First-principles data

When an Al atom occupying an In lattice site (Al_In) in cubic indium(III) oxide (In site with 6 O ligands, mean bond length 2.19 Å, net spin moment 1 μB when the charge is +1 and 0 μB when it is 0, metastable geometry at charge 0) is calculated with HSE06, the transition level above valence band (+1/0) is 0.60 eV and the transition level below conduction band (+1/0) is 2.01 eV. We ran CCSD(T)//ωB97X-D3(BJ) on the gas-phase dissociative ionization e⁻ + RuEt(CO) → RuEt + CO⁺ + 2 e⁻ (remark: not checked against measurements; a species has a lower, rearranged form) and found that its thermochemical threshold energy at 0 K is 16.38 eV. We ran r²SCAN + T-matrix and Boltzmann transport on an O atom occupying a P lattice site (O_P) in zincblende indium phosphide (q = +1, n_def = 1 × 10²⁰ cm⁻³, no scattering by free carriers) (remark: this method missed its lab check on dopants that give free carriers; the defect's scattering is probably a little low; the change in the bonds probably reaches beyond the atoms calculated) and found that its lattice thermal conductivity at 200 K is 61.0 W/(m K), its lattice thermal conductivity at 400 K is 30.8 W/(m K) and its lattice thermal conductivity at 600 K is 19.4 W/(m K). We ran r²SCAN ΔSCF on HSE06 geometries on a Si atom (bonded to 4 O at 1.60 to 1.63 Å; 5.0 Å into the amorphous SiO2 from the interface) in a stack of SiO2 on Si0.75Ge0.25(110) strained to Si (remark: atoms' shifts narrowly missed their lab check; one small model of the interface; the frozen core made Si's shifts 12% too large in test molecules; includes this model's interface dipole) and found that its core-level Si 2p binding-energy shift (relative to the mean line inside the Si0.75Ge0.25) is 4.18 eV. We ran PBE0-D3(BJ) on gaseous Fe(Me-amd)2 (Me-amd: N,N'-dimethylacetamidinato) (remark: a ground state's spin is unsure) and found that its energy of the triplet relative to the quintet is 27.6 kJ/mol and its energy of the broken-symmetry singlet relative to the quintet is 79.2 kJ/mol. We ran r2SCAN on HfO2:C (Pca2₁, C on 6.25% of cation sites) (zero external stress, one Hf30C2O64 SQS supercell, one domain, index 1 for the long axis and 3 for the polar axis, pointing along P relative to fluorite) (remark: not checked against measurements) and found that its elastic constant C44 is 81 GPa, its elastic constant C55 is 76 GPa and its elastic constant C66 is 111 GPa. When a S atom occupying an O lattice site (S_O) in cubic MgO (magnesium oxide) in #225 (minimum-energy configuration at every charge state) is calculated with r2SCAN (remark: not checked against measurements), the relaxation volume (charge 0) is 17.0 Å³, the slope of the formation energy with tensile biaxial strain in the (001) plane (charge 0) is -245 meV/% and the slope of the formation energy with tensile strain under uniaxial stress along [110] (charge 0) is -116 meV/%. We ran rev-vdW-DF2 on an ordered monolayer of the thiol C18H38S (R-SH → RS* + H*, R = octadecyl, H* on a surface anion) on bare rutile TiO2(110) (remark: not checked against measurements; sensitive to the slab's thickness; a small difference, which magnifies errors; at one density or more, protons moved, so the layer isn't quite the equation's product) and found that its reaction energy per added molecule (on going from 2.61 to 3.49 per nm², negative if favourable) is -2.3 eV. We ran CCSD(T)//PBE0-D3(BJ) on the gas-phase reaction SeMe(SMe) → SeMe + SMe (remark: not checked against measurements) and found that its bond dissociation enthalpy at 298 K is 230.3 kJ/mol. We ran PBE0-D3(BJ)/SMD//B3LYP-D4 with 12 explicit outer waters on the ionization equilibrium C3H7NO3 ⇌ H⁺ + C3H6NO3⁻ (aqueous) (ligand, in any protonation state: L-serinate) (remark: the method's mean absolute error on like measurements is 1.6 log units) and found that its pKa at 25 °C is 8.3. When a two-atom system of uncharged Rb and Mo in free space (lowest-energy state found, with respect to the isolated atoms) is calculated with scalar-relativistic LDA (remark: not checked against measurements), the interaction energy (0.3 Å apart) is 9596.5 eV, the interaction energy (0.4 Å apart) is 4516.9 eV, the interaction energy (0.45 Å apart) is 3265.5 eV, the interaction energy (0.5 Å apart) is 2329.3 eV, the interaction energy (0.6 Å apart) is 1270.4 eV and the interaction energy (0.7 Å apart) is 758.0 eV. When the gas-phase dissociative electron attachment e⁻ + SnMe3(NC4H8) → SnMe3⁻ + NC4H8 (ligand: pyrrolidino) is calculated with PBE0-D3(BJ)//ωB97X-D3(BJ) (remark: not checked against measurements), the thermochemical threshold energy at 0 K is 1.06 eV. When N_Si at the 90° Shockley partial in cubic Si (silicon) in #227 (Burgers vector 1/6⟨112⟩, line along ⟨110⟩, glide plane (111), core structure: glide set, with the double-period reconstruction, one defect per 15.4 Å of line) is calculated with HSE06 on r²SCAN geometries (remark: the same calculation in r2SCAN missed its lab check), the binding energy to the dislocation (positive if they attract, Fermi level 0.09 eV above the valence band) is 1.26 eV and the binding energy to the dislocation (positive if they attract, Fermi level 0.97 eV above the valence band) is 1.51 eV. We ran CCSD(T)//ωB97X-D3(BJ) on the gas-phase ion-pair formation e⁻ + 1-C6H12 → CH2CHCH2CH2CH2⁺ (rearranged) + CH3⁻ + e⁻ (parent molecule: 1-hexene) (remark: not checked against measurements) and found that its thermochemical threshold energy at 0 K is 10.54 eV. When pseudomorphic copper on cobalt (0001) is calculated with RPBE (remark: the same calculation in r2SCAN+rVV10 missed its lab check on wetting), the energy per atom to add monolayer 1 from the unstrained bulk metal (negative if it wets) is -0.11 eV, the energy per atom to add monolayer 2 from the unstrained bulk metal is 0.00 eV, the energy per atom to add monolayer 3 from the unstrained bulk metal is 0.01 eV, the change in surface energy from the first monolayer, against the bulk metal is -0.32 J/m², the binding energy per atom of the first monolayer against free atoms (positive if bound) is 3.15 eV and the energy per atom to bury the first monolayer under the substrate's top layer is 0.45 eV. When a C atom (bonded to 3 H and C) of gaseous butanethiol (BuSH) (single molecule in vacuum) is calculated with HSE06 ΔSCF on r²SCAN+rVV10 geometries, the core-level C 1s binding energy (from the vacuum level, calibrated to one measured line) is 290.65 eV and the core-level C 1s binding-energy shift (relative to C bonded to 4 H in gaseous CH4) is -0.19 eV. We ran HSE06-D3(BJ)//r²SCAN+rVV10 on the reaction Hf(CH3)2* + F* + Al(CH3)3(g) → Hf(CH3)3* + AlF(CH3)2(g) at a top Hf atom (originally bonded to 5 F and 1 O) on amorphous HfO2 with 6.7×10¹⁴ F atoms/cm² (periodic surface cell, 1.19 nm² in area) (remark: not checked against measurements; a state may be metastable; one patch of a glass that a learned potential made; the surface is metastable, as it has a lower form) and found that its reaction energy of the ligand's uptake is 0.54 eV. When rutile TiO2 with 2 Ti replaced by V and 2 O by N in a supercell of 8 formula units (configuration: lowest energy found, geometry: stress-free, space group: P1, axes: ideal rutile with a ≤ b, single domain, 0 K, fixed strain) is calculated with r²SCAN+rVV10 with PBEsol's Born charges and ε∞ (remark: this method missed its lab check; the cell is polar, so this may be a frozen ferroelectric's response; undoped rutile TiO2 comes out much too soft), the mean static permittivity is 87.8, the static permittivity along a is 82.7, the static permittivity along b is 74.4 and the static permittivity along c is 106. We ran B2GP-PLYP-D3(BJ)//ωB97X-D3(BJ) on gaseous RuI(CO)⁻ (triplet, anion of: carbonyliodoruthenium) (remark: the singlet is spin-contaminated, so the true gap is probably about twice this) and found that its electronic energy of the singlet relative to the triplet is 0.32 eV. We ran harmonic transition-state theory on RPBE//rev-vdW-DF2 on *BHCl → *BCl + *H over Rh(111) (remark: the saddle is mainly another motion than the bond's breaking) and found that its log10 of the forward rate constant in s⁻¹ (200 °C) is 12.7, its log10 of the forward rate constant in s⁻¹ (300 °C) is 12.7, its log10 of the forward rate constant in s⁻¹ (400 °C) is 12.7 and its log10 of the backward rate constant in s⁻¹ (300 °C, per site at unit coverages) is 3.5. When the AlFI2 adsorbate on the Al/Ni-terminated NiAl(110) facet is calculated with optB88-vdW//rev-vdW-DF2 (remark: the same calculation in rev-vdW-DF2 missed its lab check on binding energies; a bond is so stretched that an adsorbate may be little more than its pieces; some starts fell apart, so it may be short-lived), the harmonic free energy of adsorption at 10 Pa (200 °C) is -0.75 eV, the harmonic free energy of adsorption at 10 Pa (300 °C) is -0.48 eV and the harmonic free energy of adsorption at 10 Pa (400 °C) is -0.21 eV. We ran r2SCAN on a near-interface H interstitial at coherently strained Al0.5Ga0.5N on GaN(0001) (2.4 Å into the Al0.5Ga0.5N from interface 1, the Ga face, (0001), of GaN against Al0.5Ga0.5N, bonded to 1 N at charge +1, bonded to 2 Al + 1 Ga at charge -1) (remark: one site in one model; a metastable level in HSE06; the same calculation in HSE06 missed its lab check) and found that its transition level above valence band of GaN (0/-1) is 1.39 eV. We ran optB88-vdW//rev-vdW-DF2 on the reaction AlI* + H* → Al* + HI* on Al-terminated Al3Ti(110) (remark: the same calculation in rev-vdW-DF2 missed its lab check; only an estimate, as no saddle converged) and found that its activation barrier from the separately adsorbed reactants is 2.00 eV. We ran PBE0-D3(BJ) on gaseous TiBr and found that its energy of the broken-symmetry doublet relative to the quartet is 54.7 kJ/mol. We ran PBE0-D3(BJ) on gaseous Si(OMe)3(SMe) and found that its Si-O distance (centre to ligand) is 1.629 Å, its Si-S distance (centre to ligand) is 2.113 Å, its intrinsic atomic orbital charge on the central Si is 1.59 e and its Bader charge on the central Si is 3.15 e. We ran r²SCAN+rVV10//rev-vdW-DF2 on *CH3OH → *CH2OH + *H over Pt(111) (remark: the same calculation in rev-vdW-DF2 missed its lab check) and found that its activation barrier from the adsorbed reactant is 0.63 eV and its energy of the transition state relative to the gas-phase reactant is -0.11 eV. When gaseous Sc(NH2)2 (name: diamidoscandium) is calculated with ωB97M-V//ωB97X-D3(BJ), the change in the cation's energy on relaxing from the neutral's geometry is -0.14 eV and the change in the anion's energy on relaxing from the neutral's geometry is -0.03 eV. We ran PBEsol ΔSCF on r²SCAN+rVV10 geometries on a C atom (bonded to 2 H and 2 C; C-C 1.48 to 1.52 Å) of intact adsorbed Ru(EtCp)2 on bare RuAl(110) (coverage 1.00 per nm²) (remark: not checked against measurements; partly dissociated, with a bond stretched by over 18%; at best metastable, as a reacted form is lower) and found that its core-level C 1s binding-energy shift (relative to C bonded to 2 H and 2 C in gaseous Ru(EtCp)2, after adding the adsorbate-free surface's work function) is -0.54 eV. When Al-doped monoclinic HfO2 (P21/c) with Al on 6.25% of cation sites and charge-compensating vacancies on 1.56% of O sites (zero pressure, one Hf30Al2O63 SQS) is calculated with r²SCAN+rVV10, the mean Bader charge of Al is 2.59 e, the mean Bader charge of Hf is 2.72 e and the mean Bader charge of O is -1.38 e. We ran r²SCAN+rVV10 on a regular Ga-O bond near the interface of amorphous SiO2 on β-Ga2O3(010) (1.5 Å into the β-Ga2O3 from interface 1, total charge 0, reaction: Ga-O + H2 → Ga-H + H-O) (remark: one path at one site in one model; not checked against measurements) and found that its forward barrier is 1.28 eV, its reverse barrier is 0.71 eV and its reaction energy (final less initial state) is 0.57 eV. We ran r²SCAN with HSE06 band edges on a Cu atom occupying a Si lattice site (Cu_Si) in 4H-silicon carbide (site 2b, first shell 4 × C at 1.89 Å on average, in the dopant's best-case growth limit, with Cu at 0 eV and Si at -0.59 eV versus their elemental reference phases) (remark: not checked against measurements) and found that its formation energy with Fermi level at valence band top (charge 0) is 4.64 eV, its formation energy with Fermi level at valence band top (charge -1) is 6.16 eV, its formation energy with Fermi level at valence band top (charge -2) is 8.27 eV and its formation energy with Fermi level in mid gap is 4.59 eV. When rutile TiO2 ((110) film clamped to the lattice of IrO2, space group Cmm2, the ideal rutile cell's axes a ≤ b) is calculated with PBEsol (remark: not checked against measurements; undoped rutile TiO2 comes out much too soft), the mean polar displacement of Ti along a is 0.000 Å, the mean polar displacement of Ti along b is 0.000 Å and the mean polar displacement of Ti along c is 0.230 Å.